* pristine Cu2O(111), surface Cu atom (bonded to O; 2.9 Å below the adsorbate-free surface's top heavy atom; one of 3 alike) beside reacted AlMe2(OiPr) (split into C4H10AlO (on Cu and O) and CH3 (on O)), coverage 0.81 per nm²: PBEsol ΔSCF on r2SCAN+rVV10 geometries (remark: its lab check passed, but had no case like this; another termination may be more stable; the surface is metastable, as it has a lower form; includes a rearrangement of the slab; its calibration, in a metal, may not carry over; other products may be lower; less sure for a transition metal in a compound) Cu 2p3/2 BE (vs. E_vac of the adsorbate-free surface, one-point calibration to experiment) 937.56 eV
* bare (111)-oriented copper surface, surface Cu atom (bonded to 9 Cu, and to B of the adsorbate; level with the adsorbate-free surface's top heavy atom; one of 2 alike) beside the adsorbed product of the step BH3 → BH2* + H*, coverage 1.14 per nm²: r2SCAN ΔSCF on r2SCAN+rVV10 geometries (remark: its lab check passed, but had no case like this; the product may have lower forms) Cu 2p3/2 core-level binding energy relative to EF (calibrated against one experimental peak) 932.83 eV, ΔBE(Cu 2p3/2) vs. the substrate peak 0.02 eV, initial-state component of the Cu 2p3/2 binding energy shift with respect to the substrate line 0.10 eV, final-state term of ΔEB(Cu 2p3/2) relative to the substrate peak -0.08 eV